Calculated properties

o-hafnia in Pca2<sub>1</sub>, orthorhombic, P replacing O (P<sub>O</sub>), 4a site, nearest neighbours 3 Hf + 1 O, d<sub>avg</sub> = 2.21 Å | DD-RSH-CAM | d<sub>min</sub>(P–Hf), q = -1: 2.36 angstrom | P off-site displacement, q = -1: 0.58 angstrom